{"compound": "γ-Ge3N4", "space_group": "Fd-3m", "method": "PET-OMat-S+D3(BJ) (machine-learned potential)", "formation energy [eV per atom]": -0.15, "experiment": "Ge3N4 (phase not stated): formation enthalpy = -61.9 kJ/mol (298 K)"}